Simulation summary

one hydrogen atom at an oxygen vacancy site in a-InGaZnO4 (cooling rate of 270 K/ps), charge 0, with H bonded to Ga at 1.62 Å, Zn at 2.09 Å, In at 2.30 Å, and 2.63 Å from the nearest O by r2SCAN (remark: a learned potential made the glass) => q_Bader(H) -0.46 e